Computed values

Calculations on a (100) slab of AlHg2AgS4 (I-42m, No. 121) (t_film = 14.4 Å) with hybrid DFT (HSE06) yield a specific surface energy of 0.3 J/m².
Calculations on the (110) surface of Hf3Au5 (P4/mmm) (7.4 Å film) with DFT (PBEsol) yield a specific surface energy of 1.5 J/m².
Calculations on a (110) slab of Ba2As (Fm-3m, No. 225) (t_film = 13.6 Å) with r²SCAN+SOC (remark: doubtful: it includes the strain energy of another functional's geometry) yield a specific surface energy of 0.5 J/m².
Calculations on a (0001) slab of NiIr4 (R-3m, No. 166) (t_film = 10.7 Å) with DFT (LDA) (remark: doubtful: it includes the strain energy of another functional's geometry) yield a specific surface energy of 3.4 J/m².
With DFT (PBEsol), we obtain for a (11-20) slab of ordered ZnS0.25Se0.75 (P3m1, No. 156) (t_film = 9.8 Å) a specific surface energy of 0.4 J/m².
With DFT (r2SCAN), we obtain for the (001) surface of HfNi4P2 (P42/mnm) (5.3 Å film) a specific surface energy of 2.2 J/m².
Calculations on the (110) surface of BaInP (P4/nmm) (9.6 Å film) with r²SCAN+SOC yield a specific surface energy of 0.3 J/m².
Calculations on the (100) surface of TiRh2Sn (I4/mmm) (6.1 Å film) with DFT (r2SCAN) yield a specific surface energy of 2.0 J/m².
Calculations on the (001) surface of FeB-type HfSi (Pnma) (7.8 Å film) with DFT (r2SCAN) yield a specific surface energy of 2.5 J/m².
With HSEsol+SOC, we obtain for a (001) slab of BiPtS (P2_13, No. 198) (t_film = 9.4 Å) (remark: doubtful: it includes the strain energy of another functional's geometry) a specific surface energy of 0.5 J/m².
Calculations on the (110) surface of RbLiZnO2 (C2/m) (12.7 Å film) with r²SCAN+D3(BJ) yield a specific surface energy of 1.2 J/m².
Calculations on a (11-20) slab of TaCaN2 (R-3m, No. 166) (t_film = 9.4 Å) with DFT (LDA) (remark: doubtful: it includes the strain energy of another functional's geometry) yield a specific surface energy of 2.3 J/m².
With hybrid DFT (HSE06), we obtain for the (100) surface of In4PAs2Sb (I-42m) (9.2 Å film) (remark: doubtful: it includes the strain energy of another functional's geometry) a specific surface energy of 1.0 J/m².
With PET-OMat-S (machine-learned potential), we obtain for a (001) slab of vanadium(III) oxyfluoride (P4_12_12, No. 92) (t_film = 12.1 Å) a specific surface energy of 1.5 J/m².
Calculations on the (100) surface of ScZrS (P4/nmm) (5.4 Å film) with DFT (r2SCAN) yield a specific surface energy of 1.4 J/m².
With hybrid DFT (HSE06), we obtain for a (11-20) slab of zinc carbodiimide (R-3m, No. 166) (t_film = 9.7 Å) a specific surface energy of 0.4 J/m².
With DFT (r2SCAN), we obtain for a (110) slab of AcSCl (F-43m, No. 216) (t_film = 7.4 Å) a specific surface energy of 0.5 J/m².
With mBEEF, we obtain for a (100) slab of Pd2La2Te (P4/mbm, No. 127) (t_film = 3.9 Å) (remark: doubtful: it includes the strain energy of another functional's geometry) a specific surface energy of 0.8 J/m².
With hybrid DFT (HSE06), we obtain for a (001) slab of Cs3H2F (Immm, No. 71) (t_film = 13.0 Å) a specific surface energy of 0.2 J/m².
With hybrid DFT (HSE06), we obtain for the (100) surface of HfZrZn4 (Immm) (8.5 Å film) (remark: doubtful: it includes the strain energy of another functional's geometry) a specific surface energy of 1.8 J/m².
With DFT (PBEsol), we obtain for a (11-20) slab of Mo2VC2 (R-3m, No. 166) (t_film = 7.4 Å) a specific surface energy of 3.3 J/m².
Calculations on the (001) surface of Ba2Sr3Ca4 (C2/m) (8.6 Å film) with hybrid DFT (HSE06) (remark: doubtful: it includes the strain energy of another functional's geometry) yield a specific surface energy of 0.4 J/m².
Calculations on a (110) slab of CuRh4 (I4/m, No. 87) (t_film = 4.2 Å) with MACE-MPA-0 (machine-learned potential) yield a specific surface energy of 2.4 J/m².
Calculations on a (001) slab of NiRu2 (Cmcm, No. 63) (t_film = 10.5 Å) with PET-OMat-S (machine-learned potential) yield a specific surface energy of 2.3 J/m².
With DFT (r2SCAN), we obtain for a (100) slab of ZnPt2Rh (I4/mmm, No. 139) (t_film = 5.8 Å) a specific surface energy of 2.0 J/m².
With DFT (LDA), we obtain for a (101) slab of RhNb (P4/mmm, No. 123) (t_film = 4.6 Å) (remark: doubtful: it includes the strain energy of another functional's geometry) a specific surface energy of 2.5 J/m².
Calculations on the (110) surface of CsNaMgO2 (C2/c) (10.0 Å film) with r²SCAN+rVV10 (remark: doubtful: it includes the strain energy of another functional's geometry) yield a specific surface energy of 0.6 J/m².
With DFT (LDA), we obtain for a (100) slab of WHfO4 (P4/nmm, No. 129) (t_film = 7.1 Å) (remark: doubtful: it includes the strain energy of another functional's geometry) a specific surface energy of 1.4 J/m².
Calculations on a (100) slab of Ag5Pd (Cmmm, No. 65) (t_film = 6.1 Å) with hybrid DFT (HSE06) (remark: doubtful: it includes the strain energy of another functional's geometry) yield a specific surface energy of 0.9 J/m².
With hybrid DFT (HSE06), we obtain for the (110) surface of Nb5Mn4Ru (P4/mmm) (6.5 Å film) (remark: doubtful: it includes the strain energy of another functional's geometry) a specific surface energy of 1.8 J/m².
Calculations on the (010) surface of HfCrSi (Pnma) (3.4 Å film) with DFT (PBEsol) yield a specific surface energy of 2.5 J/m².
With DFT (r2SCAN), we obtain for a (10-11) slab of In3Ag3Mg (R-3, No. 148) (t_film = 12.7 Å) a specific surface energy of 0.8 J/m².